Calculated properties

At the PBEsol+D3 level, MgCdSn2O6 in R3 (+1% (0001) biaxial strain) shows a computed VBM–CBM gap of 1.52 eV.